Formula  Space group  Case  Method  Calculated band gap Eg [eV]
Ni2Ga2Sn  P-3m1  -4.5% biaxial strain in the (0001) plane  HSE03  0.00